Calculated properties

Crystal & Symmetry & Case & Functional & Remark & Result \\
\hline
Σ31 (51-60) twin boundary in WC-type TaN & - & - & PBEsol + Landauer transport & the same calculation in r2SCAN missed its lab check on pure metals' clean boundaries; a lower structure may exist; sensitive to the cell, as the crystal has few channels & ASR (area-specific resistance) 118 fΩ m²; average probability of electron reflection 84.2 %; areal Landauer conductance 0.007148 ×10¹⁵ S/m² \\
an O vacancy with added S near the interface of Al2O3 on cation-terminated In0.5Ga0.5As(001) & - & 0.1 Å into the In0.5Ga0.5As from interface 1, the upper cation-terminated (001) face of In0.5Ga0.5As against Al2O3 & DFT (r2SCAN) & one site in one model; shallow levels aren't counted; includes a wider rearrangement of the stack & thermodynamically stable charge state for all Fermi levels in the In$_{0.5}$Ga$_{0.5}$As gap 0.00 e \\
indium phosphide & #216 & Be interstitial at the In-core 30° Shockley partial dislocation, Burgers vector 1/6⟨112⟩, line along ⟨110⟩, glide plane (111), core structure: glide set, with its core atoms paired along the line, one defect per 16.7 Å of line & HSE06 on r2SCAN geometries & the same calculation in r2SCAN missed its lab check in Si; the core shifts or is rebuilt, so it depends on the defects' spacing; includes the potential of a charged line, which depends on the cell & E$_b$ to the dislocation (E$_b$ > 0 attractive), E$_F$ − E$_{VBM}$ = 0.83 eV 1.07 eV; E$_b$ to the dislocation (E$_b$ > 0 attractive), E$_F$ − E$_{VBM}$ = 1.33 eV 1.60 eV \\
reaction Ti(N(CH3)2)3Cp(g) → TiN(s) + 21/4 C(s) + N2(g) + 23/4 CH4(g) & - & - & rev-vdW-DF2 & this method missed its lab check, putting depositions too far uphill & ZPE-uncorrected reaction energy (electronic energies only) -5.48 eV; Gibbs reaction energy at 200 °C, all gases at 1 bar each -9.45 eV; Gibbs reaction energy at 300 °C, all gases at 1 bar each -10.17 eV; Gibbs reaction energy at 400 °C, all gases at 1 bar each -10.88 eV \\
hydroxylated (101) face of α-cristobalite SiO$_2$ with 4.9 OH nm⁻² present as single silanols & - & band of the bend of CH bonded to two C and Hf (mixed with the Si-O stretch of OH bonded to Si; the 5th highest in wavenumber of 6 such; 5 modes per cell) at the reacting site after the step O-H* + HfCp2Cl2 → O-Hf(C5H5)2Cl* + HCl, 1.6 nm² surface cell & DFT (PBEsol) & not checked against measurements; the product may have lower forms; rough, from few k-points & IR band intensity per simulation cell (sum over both field directions parallel to the surface) 110 km/mol \\
amorphous 1:1:4 indium-gallium-zinc oxide & - & O atom (bonded to 1 In and 3 Zn; 2.59 Å from the defect) at interstitial H (charge -1; as a hydroxyl; nearest metals Zn at 2.3 Å, Zn at 2.7 Å, Zn at 2.7 Å, Ga at 2.8 Å and In at 2.8 Å) & LAK on r2SCAN geometries & such values missed their lab check; a learned potential made the glass; metals trap two of the electrons, and in HSE06 such forms are almost never as stable as charge +1; includes a lasting rearrangement of the glass & C_Q(¹⁷O) 3.69 MHz \\
an O vacancy with added H near the interface of amorphous HfO2 on monolayer MoS2 & - & 1.1 Å into the amorphous HfO2 from interface 1 & HISS & one site in one model; one charge is only metastable; includes a wider rearrangement of the stack; its depth differs with its charge; the same calculation in HSE06 missed its lab check & (+1/-2) charge transition level above the VBM of monolayer MoS$_2$ 2.44 eV; (-1/-2) charge transition level above the VBM of monolayer MoS$_2$ 2.49 eV \\
otherwise hydrogen-terminated Si(001) 2x1 surface & - & reaction GeH3CH3(g) → GeH2CH3* + H* (dissociative adsorption) at neighbouring atoms of two dimers in one row (bare Si and bare Si), 2.36 nm² supercell & r2SCAN+rVV10 & - & zero-point vibrational energy (ZPVE) correction to the barrier height, measured from the adsorbed state -0.03 eV; ZPE contribution to the saddle-point energy relative to the separated reactants -0.03 eV; ZPE contribution to the adsorption energy of the precursor state before reaction 0.00 eV; ZPE correction to the reaction energy, separated reactants → product 0.05 eV \\
hydroxylated wurtzite ZnO(0001) (5.6 bridging OH/nm²) & - & surface Zn atom (bonded to 4 O; 1.3 Å below the adsorbate-free surface's top heavy atom; Zn-O 1.95 to 2.03 Å) beside the adsorbed product of the step OH* + AcOH → OAc* + H2O, surface coverage 0.92 nm⁻² & r2SCAN ΔSCF on r2SCAN+rVV10 geometries & the slab has an unscreened polarization field; the product may have lower forms & final-state component of the Zn 2p3/2 CLS (referenced to the substrate line) 0.19 eV \\
β-Si3N4(0001) with 6.0 NH2 and 6.0 NH per nm² & - & band of the umbrella of CH3 bonded to O (2 modes per cell) at the reacting site after the step N-H* + Si(nPr)(OMe)3 → N-Si(nPr)(OMe)2* + MeOH, 1.5 nm² cell & DFT (PBEsol) & not checked against measurements; the product may have lower forms; rough, from few k-points & IR band intensity per simulation cell (sum over both field directions parallel to the surface) 3.9 km/mol \\
Si–O bond cleavage in SiF$_3$-OSi(OH)$_3$ (a cluster model of SiO$_2$) by OH⁻ in aqueous solution & - & 1 additional explicit water molecule(s), 1 M etchant, competing associative route other than the lowest path found & PBE0-D3(BJ)/SMD//B3LYP-D4 & this method missed its lab check; with so few waters the barrier may be far off & largest free energy barrier at 25 °C measured from the reactants or any preceding minimum 85.2 kJ mol⁻¹ \\
cubic yttrium oxide & #206 & substitutional Bi impurity at the Y site, Y site with 6 O ligands, mean bond length 2.28 Å, net spin moment 1 μB when the charge is +1 and 0 μB when it is 0 & DD-r2SCAN & one charge is never the lowest (negative U); the host also self-traps holes; such values missed their lab check & emission bandwidth at 0 K for hole capture by a center of charge 0 0.56 eV \\
GaF$_3$(01$\bar{1}$2) at its fivefold site & - & ligand transfer F* + HBr → Br* + HF, which hands Br to a top Ga atom (originally bonded to 5 F), 2.01 nm² supercell & ωB97M-V//r2SCAN+rVV10 & r2SCAN+rVV10 missed its lab check on barriers; a higher saddle may lie on the way; a lower path may exist; the saddle covers only a later part of the step; the saddle covers only part of the step & reverse barrier from the adsorbed products 1.21 eV \\
Ti-doped 2H-MoS$_2$ (P63/mmc) with 2% of Mo sites substituted (3.7×10²⁰ cm⁻³) & - & bulk layered structure, periodically repeated neutral impurities, r2SCAN+rVV10 lattice of the pure host, spin-orbit coupling not included & TASK on r2SCAN+rVV10 geometries & not checked against measurements; its carriers just fill a band of the ordered array, and might be free in a random alloy & VBM shift upon doping, with host-core alignment 0.112 eV; spectral weight P$_{Km}$(k) of the valence band edge state 85 %; Ti-projected weight of the valence-band edge 4.1 %; ΔE$_C$ on doping (host-core aligned) 0.025 eV; CBM spectral weight 97 %; Ti contribution to the conduction band minimum 0.2 % \\
amorphous 3:2:1 indium-gallium-zinc oxide & - & In atom (bonded to 5 O; to 6 O without the defect; 2.94 Å from the defect) at interstitial H (charge -1; as a hydroxyl; nearest metals Ga at 2.3 Å, In at 2.5 Å, Ga at 2.5 Å, In at 2.6 Å and In at 2.9 Å) & HSE06 on r2SCAN geometries & such values missed their lab check, which had only other elements; a learned potential made the glass; metals trap two of the electrons, and in HSE06 such forms are almost never as stable as charge +1; includes a lasting rearrangement of the glass & C_Q(¹¹⁵In) -222 MHz \\
α-In$_2$Se$_3$-type In$_2$SeTe$_2$ QL, atomic order Te-In-Se-In-Te (bottom first) & - & in a form that is polar, but stacked as AbBaC, on the polar form's lattice & DFT (LDA) & not checked against measurements; the gap closes away from the polar form, so it's sensitive to the k-mesh & energy relative to the polar phase 19.16 meV per 5-atom cell \\
fluorinated (110) surface of rutile SnO$_2$ bearing 9.3 F atoms per nm² & - & reaction Sn(N2H4)* + N2H4(g) → Sn(N2H4)2* at a top Sn atom (originally bonded to 5 O and 1 F), 1.29 nm² supercell & r2SCAN+rVV10 & not checked against measurements; a state may be metastable; sensitive to the slab's thickness & energy of reaction for ligand uptake 0.18 eV \\
chlorine-terminated Ge(001)-2×1 surface & - & reaction P(SiH3)3(g) + Cl* → P(SiH3)2* + SiH3Cl(g) (exchange with a surface group; the two bonds swap partners) at a surface Ge atom, 2.56 nm² supercell & HSE06-D3(BJ)//r2SCAN+rVV10 & not checked against measurements; includes a rearrangement after desorption & max(E$_j$ − E$_i$) over all states i and later states j of the reaction path, including the desorbed state 0.49 eV \\
amorphous HfO2 on amorphous Al2O3 & - & Al atom (bonded to 5 O at 1.71 to 2.10 Å; 3.3 Å from the defect's centre; 0.9 Å into the amorphous Al2O3 from the interface) at an O vacancy with added F (charge +1; 0.1 Å into the amorphous Al2O3 from the interface) in a stack & HSE06 ΔSCF & atoms' shifts narrowly missed their lab check; one small model of the interface; includes a wider rearrangement of the stack; atoms move off their sites; the frozen core made Al's shifts 12% off in test molecules & E$_B$ − ⟨E$_B$⟩ for Al 2p (average taken inside the amorphous Al$_2$O$_3$ without the defect) -0.38 eV \\
AlH$_3$(N(CH$_3$)$_3$) adsorbed on Ru(0001) precovered with 5.9 Cl per nm² & - & supercell area of 1.02 nm² & optB88-vdW//rev-vdW-DF2 & the same calculation in rev-vdW-DF2 missed its lab check on clean surfaces & surface binding energy of the adsorbate, E$_b$ (negative if bound) -3.47 eV \\
Ni$_2$Al$_3$ & #164 & vacancy-mediated Sb diffusion, Sb_Ni + V_Ni start, lowest-energy pair with Sb on the Al site, rich limits from the elemental phases or spontaneous vacancy formation, competing phases ignored & optB86b-vdW on r2SCAN geometries & the same calculation in r2SCAN missed its lab check; may not be converged with the cell's size; an upper bound; diffusion in real samples may be far faster & Ni-rich activation energy for diffusion via equilibrium vacancies 3.05 eV; Al-rich activation energy for diffusion via equilibrium vacancies 1.51 eV \\
Al(N(CH3)2)(acac) adsorbed on Al-terminated NiAl(100) & - & acac: acetylacetonate & rev-vdW-DF2 & - & Al–N bond distance in the adsorbate 1.79 Å; C–N bond distance in the adsorbate 1.45 Å \\
a free-standing (211) film of 2 cation layers cut from antipolar orthorhombic (Pbca) HfO2 & - & indexed on a 10.0 × 5.2 × 5.0 Å cell, bare & r2SCAN on r2SCAN+rVV10 geometries & not checked against measurements; it may have no barrier to the lower form; only metastable & surface energy (mean of both faces) 1.38 J m-2; total energy relative to the bulk m-phase (P21/c) 1003.9 meV per cation; magnitude of the vacuum potential step across the slab 0.00 eV \\
reaction SiHCl3* → SiHCl2* + Cl* on Si-terminated CoSi2(111) precovered with 2.7 Me-amd per nm² & - & 1.49 nm² cell, Me-amd: N,N'-dimethylacetamidinate & harmonic transition-state theory on rev-vdW-DF2 & this method missed its lab check on clean surfaces' barriers; the layer has a lower arrangement that the search missed; the barrier may be too low, as DFT didn't follow the whole path & log₁₀ of the forward rate constant k$_f$ (s⁻¹) at 200 °C 5.4; log₁₀ of the forward rate constant k$_f$ (s⁻¹) at 300 °C 6.9; log₁₀ of the forward rate constant k$_f$ (s⁻¹) at 400 °C 7.9; log₁₀ of the reaction probability per gas-surface collision at 300 °C, without blocking by the layer -6.0 \\